Computed values

I4S8SeV4 [#129] | r2SCAN+rVV10 | net magnetic moment μ: 0.00 μB/atom
Mg2O6TeTi [#148] | r2SCAN+rVV10 | modulus of rigidity (G): 41 GPa | Young's modulus (Y): 101 GPa
cesium gold oxide CsAuO2 [#15] | DFT (r2SCAN) | net magnetic moment μ: 0.00 μB/atom
rubidium aluminum antimonide Rb3AlSb2 [#72] | hybrid DFT (HSE06) | calculated band gap E_g: 1.22 eV
Sr-Pt-Al compound SrPt3Al4 [#123], NM calculation | DFT (r2SCAN) | modulus of rigidity (G): 37 GPa | Young's modulus (Y): 100 GPa
FeO4P [#1] | DFT (r2SCAN) | E_form: -2.08 eV per atom [lab value: FeO4P (heterosite, Pnma): formation enthalpy -299.6 kcal/mol, or -2.165 eV/atom]
Cu2GeK2S4 [#23] | hybrid DFT (HSE06) | calculated band gap E_g: 2.22 eV [lab value: Cu2GeK2S4 (monoclinic): band gap 2.3 eV (single crystal)]
potassium yttrium beryllium fluoride KYBeF6 [#11] | DFT (r2SCAN) | E_form: -3.89 eV per atom